First-principles data

BLYP run on YTi2Al4 intermetallic (I4/mmm), (100) facet, 3.4 Å film finished: density of states N(E) averaged over approximately E_F ± 0.2 eV = 1.538 states/eV per atom